Simulation summary

Crystal  Space group  Case  Method  Substitution energy [eV]
MgSc2Zr  P4/mmm  W substituting for Zr, 1 in 8  DFT (r2SCAN)  1.12
Ag6 Al1 Mg5  C2/m  Sn on the Mg site (Sn(Mg)) (site 3 of 3), 1 in 10  DFT (PBEsol)  0.45